DFT results

Q: What does HSE06 hybrid DFT give for ordered Ca₀.₂₅Sr₀.₇₅S (Cmmm) (remark: without LO-TO splitting)?
A: The highest-frequency Γ mode without LO–TO splitting is 262 cm⁻¹.

Task: estimate the r2SCAN meta-GGA result for NiAu₂Zn₃ (P4/mmm) (remark: without LO-TO splitting).
Answer: highest-frequency Γ mode without LO–TO splitting 214 cm⁻¹

Q: What does PBEsol+D3 give for CaInLaGa (F4̄3m) (remark: without LO-TO splitting)?
A: The highest-frequency Γ mode without LO–TO splitting is 172 cm⁻¹.

Task: estimate the HSE06 hybrid DFT result for Cs₂KMoBrF₅ (I4mm) (ε_biax = -1.5% in the (001) plane) (remark: without LO-TO splitting).
Answer: highest-frequency Γ mode without LO–TO splitting 483 cm⁻¹

Task: estimate the HSE06 hybrid DFT result for NaLaSn₂O₆ (R3) (with the lattice vectors of NaLaTi₂O₆) (remark: without LO-TO splitting).
Answer: highest-frequency Γ mode without LO–TO splitting 898 cm⁻¹

Q: What does DFT (PBEsol) give for Mg6Cu2AuBi3 (Immm) (remark: without LO-TO splitting)?
A: The highest-frequency Γ mode without LO–TO splitting is 259 cm⁻¹.

Q: What does PET-OMat-S+D3(BJ) (machine-learned potential) give for PtSeSO₈ (Cm) (ε_biax = +0.8% in the (010) plane) (remark: without LO-TO splitting)?
A: The highest-frequency Γ mode without LO–TO splitting is 1267 cm⁻¹.

Q: What does r²SCAN+D3(BJ) give for ZrSnTe₄ (P3m1) (remark: without LO-TO splitting)?
A: The highest-frequency Γ mode without LO–TO splitting is 211 cm⁻¹.